Relaxed structures from a DFT study of a recoiling Se atom in WSe2; 2H polytype, bonded to 3 W, 150-atom cell at 0 K, at r2SCAN+rVV10's lattice, 104° from pointing at a bonded neighbour, on a line that passes 1.2 Å from the Se atom 4.9 Å ahead

They can include metastable forms, forms that only their symmetry keeps from distorting, and reference structures, such as a clean host or a free molecule. Many lattices were held, and may come from another functional. Learned potentials proposed many of the starting structures, and made any amorphous part.

A supercell after a recoil (100 Se and 50 W atoms), relaxed in r2SCAN:
150
Lattice="6.6108 5.7251 -13.1797 1.6527 8.5876 13.1797 16.5269 0 0" pbc="T T T"
Se 11.571 6.64 -11.611
Se 8.281 6.652 -11.643
Se 14.856 6.651 -11.636
W 18.097 4.786 -10.158
W 21.57 4.787 -10.166
W 8.264 4.726 -10.003
W 11.569 4.734 -9.95
W 14.871 4.725 -9.996
W 9.914 7.596 -9.958
W 13.221 7.596 -9.952
W 16.531 7.606 -9.996
W 19.831 7.595 -10.035
W 23.131 7.605 -10.004
Se 19.839 3.812 -8.762
Se 6.565 3.781 -8.394
Se 16.572 3.781 -8.388
Se 18.191 6.607 -8.384
Se 21.476 6.607 -8.389
Se 9.894 3.784 -8.302
Se 13.239 3.783 -8.299
Se 8.24 6.631 -8.324
Se 11.565 6.644 -8.284
Se 14.894 6.63 -8.317
Se 11.552 4.739 -5.026
Se 14.918 4.726 -4.972
Se 9.795 7.592 -4.971
Se 13.216 7.599 -5.013
Se 16.575 7.582 -4.967
Se 8.207 10.38 -4.959
Se 18.215 10.433 -4.984
Se 21.539 10.355 -4.963
Se 11.542 10.473 -4.967
Se 14.878 10.467 -4.988
Se 8.165 4.817 -4.925
Se 19.94 7.566 -4.888
Se 18.234 4.746 -4.84
Se 4.967 4.826 -4.796
W 13.211 3.786 -3.353
W 11.548 6.64 -3.358
W 9.91 3.803 -3.34
W 14.874 6.653 -3.331
W 9.885 9.485 -3.313
W 13.216 9.498 -3.338
W 16.536 9.504 -3.327
W 19.867 9.494 -3.285
W 6.606 3.817 -3.202
W 16.537 3.787 -3.246
W 5.076 6.717 -3.154
W 8.149 6.714 -3.241
W 18.187 6.658 -3.23
W 6.614 9.372 -3.248
W 3.309 3.869 -3.082
Se 9.944 1.889 -1.679
Se 13.196 1.88 -1.691
Se 11.567 4.744 -1.691
Se 14.83 4.753 -1.659
Se 9.909 7.575 -1.657
Se 13.2 7.589 -1.685
Se 11.563 10.419 -1.655
Se 14.874 10.437 -1.664
Se 18.182 10.47 -1.665
Se 16.455 1.882 -1.572
Se 8.313 4.782 -1.619
Se 16.492 7.624 -1.636
Se 19.855 7.618 -1.577
Se 8.236 10.434 -1.644
Se 21.522 10.464 -1.649
Se 9.888 13.242 -1.577
Se 13.24 13.244 -1.565
Se 3.3 1.848 -1.489
Se 6.688 1.888 -1.541
Se 5.007 4.808 -1.485
Se 18.119 4.786 -1.515
Se 6.651 7.624 -1.461
Se 11.544 0.996 1.442
Se 14.892 0.999 1.438
Se 6.67 9.456 1.407
Se 19.77 9.455 1.405
Se 8.338 12.353 1.432
Se 18.103 12.357 1.436
Se 21.482 12.397 1.368
Se 9.914 3.799 1.545
Se 13.22 3.818 1.538
Se 16.525 3.802 1.544
Se 4.953 6.603 1.506
Se 8.303 6.61 1.524
Se 18.143 6.618 1.526
Se 9.959 9.487 1.528
Se 16.488 9.489 1.531
Se 3.301 3.77 1.556
Se 6.615 3.768 1.56
Se 11.583 6.645 1.56
Se 14.861 6.646 1.561
Se 13.224 9.496 1.563
Se 11.595 12.361 1.55
Se 14.851 12.362 1.552
W 21.484 10.387 2.971
W 6.625 7.581 3.126
W 19.818 7.588 3.134
W 8.259 10.461 3.121
W 18.185 10.461 3.125
W 4.956 4.726 3.207
W 8.265 4.732 3.217
W 11.566 4.738 3.22
W 14.876 4.738 3.219
W 18.177 4.732 3.213
W 9.919 7.591 3.208
W 13.223 7.597 3.237
W 16.524 7.592 3.21
W 11.574 10.459 3.218
W 14.87 10.46 3.22
Se 6.571 9.507 4.724
Se 19.876 9.516 4.733
Se 4.959 6.67 4.82
Se 9.876 9.521 4.845
Se 16.568 9.522 4.848
Se 13.222 3.747 4.858
Se 3.304 3.784 4.884
Se 6.607 3.787 4.886
Se 9.917 3.769 4.879
Se 16.526 3.763 4.873
Se 11.559 6.642 4.892
Se 14.884 6.641 4.893
Se 8.24 6.66 4.856
Se 18.202 6.658 4.857
Se 13.221 9.511 4.896
Se 5.017 11.472 6.53
Se 9.9 7.613 8.207
Se 13.23 7.577 8.16
Se 16.547 7.593 8.187
Se 11.535 10.476 8.177
Se 14.89 10.457 8.168
Se 3.309 7.615 8.257
Se 6.601 7.638 8.272
Se 8.216 10.499 8.292
Se 18.23 10.466 8.259
Se 4.972 10.449 8.63
W 11.578 6.638 9.836
W 14.888 6.625 9.832
W 13.218 9.505 9.817
W 1.645 6.618 9.871
W 4.952 6.638 9.91
W 8.261 6.634 9.881
W 9.917 9.527 9.881
W 16.527 9.511 9.862
W 3.229 9.456 10.023
W 6.692 9.469 10.046
Se 9.939 7.591 11.517
Se 13.231 7.6 11.483
Se 16.51 7.589 11.507
